With DFT (r2SCAN), we obtain for TiW3S4Se4 (P3m1) (remark: doubtful: it includes the strain energy of another functional's geometry) a formation energy per atom of -0.9 eV atom⁻¹.

With r2SCAN+rVV10, we obtain for TiNb$_{3}$S$_{8}$ (P$\bar{3}$m1, no. 164) a formation energy per atom of -1.3 eV atom⁻¹.

With hybrid DFT (HSE06), we obtain for Pb$_{6}$CdSnSe$_{8}$ (P2/m, no. 10) a formation energy per atom of -0.6 eV atom⁻¹.

Calculations on Pd3Sn7 (Im-3m) with DFT (r2SCAN) yield a formation energy per atom of -0.2 eV atom⁻¹.

Calculations on In$_{3}$Sn$_{4}$ (C2/m, no. 12) with OFR2 (remark: doubtful: it includes the strain energy of another functional's geometry) yield a formation energy per atom of 0.1 eV atom⁻¹.

Calculations on Fe2Co2Al3Si (P4/mmm) (P4/mmm order with 8% unlike pairs) with DFT (PBEsol) yield a formation energy per atom of -0.6 eV atom⁻¹.

Calculations on Cu$_{4}$ZnSn (P$\bar{1}$, no. 2) with PET-OMat-S (machine-learned potential) yield a formation energy per atom of 0.0 eV atom⁻¹.

Calculations on Gd$_{2}$Li$_{2}$In (P4/mbm, no. 127) with DFT (PBEsol) yield a formation energy per atom of -0.1 eV atom⁻¹.

With DFT (PBEsol), we obtain for Nb$_{3}$GeN (Cmcm, no. 63) a formation energy per atom of -0.9 eV atom⁻¹.

Calculations on Ge4SnS2Se3 (R-3m) with PET-OMat-S (machine-learned potential) yield a formation energy per atom of -0.2 eV atom⁻¹.

Calculations on V$_{3}$Si$_{5}$C$_{8}$ (P3m1, no. 156) with DFT (r2SCAN) yield a formation energy per atom of -0.1 eV atom⁻¹.

With DFT (LDA), we obtain for MgZr$_{3}$O (Cmcm, no. 63) (remark: doubtful: it includes the strain energy of another functional's geometry) a formation energy per atom of -1.3 eV atom⁻¹.

With DFT (r2SCAN), we obtain for Ti8Fe2InGa5 (I4/mmm) a formation energy per atom of -0.4 eV atom⁻¹.

With LAK, we obtain for BaGa2P2O7 (R32) (remark: doubtful: it includes the strain energy of another functional's geometry) a formation energy per atom of -2.2 eV atom⁻¹.

With rev-vdW-DF2, we obtain for AgAuS (P1, no. 1) (ordered, space group P1, 62% unlike pairs) a formation energy per atom of -0.1 eV atom⁻¹.

Calculations on BaLaKS3 (Cmcm) with MACE-MPA-0 (machine-learned potential) (remark: doubtful: the cell's symmetry or starting geometry may have kept it from a lower structure) yield a formation energy per atom of -1.7 eV atom⁻¹.

Calculations on In$_{2}$Al$_{2}$As$_{3}$Sb (R3m, no. 160) with DFT (PBEsol) yield a formation energy per atom of -0.2 eV atom⁻¹.

With hybrid DFT (HSE06), we obtain for Mg$_{4}$PtRh (Cmmm, no. 65) (remark: doubtful: it includes the strain energy of another functional's geometry) a formation energy per atom of -0.6 eV atom⁻¹.

With DFT (PBEsol), we obtain for Hf$_{7}$AlC$_{2}$N$_{2}$ (Pmm2, no. 25) a formation energy per atom of -0.9 eV atom⁻¹.

With DFT (PBEsol), we obtain for Zr$_{2}$Co$_{6}$B (Fm$\bar{3}$m, no. 225) a formation energy per atom of -0.4 eV atom⁻¹.

With DFT (PBEsol), we obtain for Na$_{2}$AlH$_{5}$ (P4/mmm, no. 123) a formation energy per atom of -0.1 eV atom⁻¹.

Calculations on FeAg7 (I4/mmm) with DFT (PBEsol) yield a formation energy per atom of 0.2 eV atom⁻¹.

With DFT (PBEsol), we obtain for Mg2Pt2Ga3 (C2/m) a formation energy per atom of -0.7 eV atom⁻¹.

Calculations on WCu$_{2}$Zn (P4/mmm, no. 123) with RPA@r2SCAN (remark: doubtful: it includes the strain energy of another functional's geometry) yield a formation energy per atom of 0.1 eV atom⁻¹.